Simulation summary

According to LDA, ruthenium on the iron site (Ru_{Fe}) in tetragonal FeAl₃ [No. 136] (1 in 8) (remark: doubtful: it includes the strain energy of another functional's geometry) has a substitution energy of -0.16 eV.
At the optB86b-vdW level, silver on the silicon site (Ag_{Si}) in stannite Cu₂HgSiTe₄ [No. 121] (1 in 5) (remark: doubtful: it includes the strain energy of another functional's geometry) shows a substitution energy of 0.71 eV.
At the PBEsol level, silver on the nickel site (Ag_{Ni}) in cubic Y₁₂Ni₆Sn [No. 204] (1 in 12) shows a substitution energy of 0.58 eV.
According to HSE06, Cr substituting for Cu in Cu2ZnSnSe4 [I-42m] (1 in 8) (remark: doubtful: it includes the strain energy of another functional's geometry) has a substitution energy of 0.35 eV.
According to rVV10, iodine on the tellurium site (I_{Te}) in trigonal HfTaSe₃Te [No. 156] (1 in 4) has a substitution energy of -0.85 eV.
According to SevenNet-l3i5+D3(BJ) (machine-learned potential), arsenic on the tellurium site (As_{Te}) in rhombohedral MgTe [No. 166] (1 in 14) (remark: doubtful: it relaxed to a cell whose proportions differ from the given one's by over 8%) has a substitution energy of 1.23 eV.
At the PBEsol level, magnesium on the nickel site (Mg_{Ni}) in shandite (Ni₃Pb₂S₂) (1 in 12) (remark: doubtful) shows a substitution energy of -0.01 eV.
According to rVV10, Au substituting for Hf (13-fold site) in Hf3Te2 [I4/mmm] (1 in 15) has a substitution energy of 0.51 eV.